Crystal  Symmetry  Theory  ΔEf [eV atom⁻¹]
K2Na2TiTe4  C222  DFT-HSE06  -1.01